Formula & Symmetry & Case & Theory & Remark & Result \\
\hline
TaMoN & P4/nmm & - & v2-sregTM & - & density of states within about 0.4 eV of the Fermi level 0.273 states/eV per atom \\
Ba2HfOS3 & Immm & - & HSE06 & - & volume 24.2 Å³/atom \\
CoRuNi4Cu6 & Cm & - & r2SCAN & - & density of states within about 0.4 eV of the Fermi level 0.718 states/eV per atom; spin polarisation near the Fermi level -37.22 %; largest spin moment on one atom 1.937 μB \\
Hf3Zr3GaBi2 & P-62m & - & PBEsol & - & density of states within about 0.4 eV of the Fermi level 0.428 states/eV per atom \\
Fe3PdNi4 & Pmma & Ru substituting for Fe (site 3 of 3), 1 in 12 & LDA & - & density of states within about 0.4 eV of the Fermi level 0.993 states/eV per atom; spin polarisation near the Fermi level -41.07 %; net spin moment of the cell 42.12 μB; largest spin moment on one atom 2.847 μB \\
Li8O2BrCl3 & Amm2 & - & PBEsol+D3 & doubtful & hole mass (harmonic mean over directions) 1.661 m_e \\
Cu3Au-type Pt3In & - & substitutional Y impurity at the In site, x_Y = 25% & r2SCAN & - & density of states within about 0.4 eV of the Fermi level 0.636 states/eV per atom \\
Co5Pt4Ni4 & I4/m & - & PBEsol & - & formation energy -0.06 eV/atom \\
Fe4CoNi3B4 & Amm2 & - & PBEsol+DMFT & - & largest lasting moment of a d shell in the paramagnet 1.095 μB; largest instantaneous moment of a d shell 1.999 μB; mass enhancement of the quasiparticles 2.267 \\
CaAu6Zn6 & C2/m & neutral vacancy on the Zn sublattice (site 1 of 2), supercell size: 26 atoms, reference: pure elements & SevenNet-l3i5 (machine-learned potential) & - & formation energy 0.66 eV \\
InGaAlSb3 & Amm2 & - & HSE12 & - & density of states within about 0.4 eV of the Fermi level 0.251 states/eV per atom \\
(100) BaSr2Pd2 surface & Cmc2_1 & d_slab = 6.7 Å & HSE06 & - & calculated band gap 0.00 eV \\